Q: What does DFT-HSE06 give for La on Al's site near the interface of amorphous Al2O3 on amorphous InGa3Zn2O8 (0.4 Å into the amorphous InGa3Zn2O8 from interface 1, at a site bonded to 5 O) (remark: one site in one model; includes a wider rearrangement of the stack; involves a charge at which the stack's own anions bond to each other; not converged with the cell's size)?
A: The +2/0 trap level above the valence band edge of amorphous InGa3Zn2O8 is 1.71 eV, the (+2/0) charge transition level below the CBM of amorphous InGa3Zn2O8 is 1.15 eV, the +2/0 trap level above the valence band edge of amorphous Al2O3 is 1.45 eV and the (+2/0) charge transition level below the CBM of amorphous Al2O3 is 3.99 eV.

Task: estimate the DFT-HSE06 result for substitutional Zn on an Hf site near the amorphous HfO2/amorphous InGa3Zn2O8 interface (1.0 Å deep in the a-HfO2 layer measured from interface 1, bonded to 5 O) (remark: one site in one model; involves a charge at which the stack's own anions bond to each other; this method missed its lab check).
Answer: +1/0 trap level above the valence band edge of amorphous InGa3Zn2O8 1.56 eV, (+1/0) charge transition level below the CBM of amorphous InGa3Zn2O8 1.30 eV, +1/0 trap level above the valence band edge of amorphous HfO2 1.01 eV and (+1/0) charge transition level below the CBM of amorphous HfO2 4.55 eV